Calculated properties

At the PET-OMAD-S (machine-learned potential) level, cubic RhSi (P2₁3) shows a bulk modulus B0 of 228 GPa.

According to DFT (r2SCAN), AuTi₃ (P4/mmm) has a bulk modulus B0 of 133 GPa.

According to rev-vdW-DF2, LiCaCl3 (R3c) has a bulk modulus B0 of 28 GPa.

According to DFT (PBEsol), Nb₂BaNaO₆ (P4/mmm) has a bulk modulus B0 of 189 GPa.

According to DFT (PBEsol), TiPd2Zn (I4/mmm) has a bulk modulus B0 of 180 GPa.

According to MACE-MPA-0 (machine-learned potential), NbTa₂SiC₄ (P3m1) has a bulk modulus B0 of 163 GPa.

According to hybrid DFT (HSE06), Ir₂Zr₂La (I4/mmm) has a bulk modulus B0 of 134 GPa.

According to BEEF-vdW, K₂RbP (Fm-3m) has a bulk modulus B0 of 14 GPa.

According to DFT (PBEsol), CaSrS₂ (R-3m) has a bulk modulus B0 of 57 GPa.

According to rVV10, Ga₂Au₂Se₃S (Pm) has a bulk modulus B0 of 28 GPa.

According to EAM (force field), AuNi₅ (P4/mmm) has a bulk modulus B0 of 151 GPa.

According to MACE-MPA-0 (machine-learned potential), AlTaTi₂ (Fm-3m) has a bulk modulus B0 of 158 GPa.